Crystal & Space group & Method & Result \\
\hline
PdRhSbSnSr & P4/nmm, tetragonal & r²SCAN & DOS(EF) (with SOC) 0.46 per eV per atom \\
AsCNbTi & P63mc, hexagonal & r²SCAN & PDOS(EF) of titanium 3d orbitals per eV per atom of Ti 0.34; PDOS(EF) of niobium 4d orbitals per eV per atom of Nb 0.36; PDOS(EF) of carbon 2p orbitals per eV per atom of C 0.035; PDOS(EF) of arsenic 4s orbitals per eV per atom of As 0.009; PDOS(EF) of arsenic 4p orbitals per eV per atom of As 0.057 \\
C12H14N2O3S & P-1 & r2SCAN+rVV10 & heat of formation -0.20 eV per atom \\
Mo8Nb2W & C2/m, monoclinic & r²SCAN & small-sphere absorption in water over the 400–700 nm range 9.8 μm²/μm³; small-sphere absorption in water over the 700–1350 nm range 4.0 μm²/μm³ \\
Br5CsMnRb2 & I4/mcm, tetragonal & HSE06 & calculated band gap 4.92 eV \\
AsOSSc3 & P21/m, monoclinic & r²SCAN & reflectance at a wavelength of 450 nm 25 %; reflectance at a wavelength of 550 nm 26 %; reflectance at a wavelength of 633 nm 25 %; reflectance at a wavelength of 650 nm 26 % \\
Ca2LaNi2 & C2/c & r²SCAN & unscreened Drude plasma energy 2.11 eV; lowest bare plasma energy over all polarisations 1.99 eV; lowest bulk plasmon energy 10.33 eV; −ε1/ε2 at 633 nm 0.28; solar absorptivity of the opaque material 43 %; luminous transmittance of a 10 nm thick film 31 % \\
BaBrO4Tc & C2/m, monoclinic & r2SCAN+rVV10 & me* at 4° from c 4.2 mₑ; electron mass in a direction 4° away from the perpendicular to the b–c plane 22 mₑ; electron effective mass along the b axis 33 mₑ \\
Ba2BiGdO6 & C2/m, monoclinic & r²SCAN & net spin moment 0.00 μB per atom \\
Ag6MgBr8 & Fm-3m & r2SCAN+rVV10 shifted to the HSE06 gap & n∞ 2.13; electronic part of the relative permittivity (εel) 4.55; n at 589 nm 2.21; direct absorption onset at α = 1 μm⁻¹ 4.17 eV; calculated absorption onset relative to the band gap 1.98 eV; direct absorption onset at α = 10 μm⁻¹ 4.35 eV \\
MgTe5Y4 & I4/m, tetragonal & r2SCAN+rVV10 & PDOS(EF) of yttrium 4d orbitals per eV per atom of Y 0.94; PDOS(EF) of tellurium 5s orbitals per eV per atom of Te 0.008; PDOS(EF) of tellurium 5p orbitals per eV per atom of Te 0.072 \\
Co2CuGe2 & Pmma & r²SCAN & second-order elastic constant C44 87.5 GPa; second-order elastic constant C55 71.1 GPa; second-order elastic constant C66 99.2 GPa \\
NdNiB5O10 & P21/c & r2SCAN+U & average Bader volume per Nd atom 15.4 Å3; average Bader volume per Ni atom 9.7 Å3; average Bader volume per B atom 1.3 Å3; average Bader volume per O atom 12.4 Å3 \\
SrLa4Al5 & P4/mmm & r²SCAN & interband imaginary permittivity ε″ at 0.5 eV 32; interband imaginary permittivity ε″ at 0.75 eV 26; interband imaginary permittivity ε″ at 1 eV 32; interband imaginary permittivity ε″ at 1.25 eV 43; interband imaginary permittivity ε″ at 1.5 eV 38; interband imaginary permittivity ε″ at 2 eV 22 \\
CFe3Ga & R-3m, rhombohedral & r²SCAN & small-sphere absorption in water over the 400–700 nm range 12 μm²/μm³; small-sphere absorption in water over the 700–1350 nm range 6.2 μm²/μm³ \\
Gd2O2Te & I4/mmm & r²SCAN & mean net atomic charge of Gd from Bader analysis 2.04 e; mean net atomic charge of O from Bader analysis -1.37 e; mean net atomic charge of Te from Bader analysis -1.33 e \\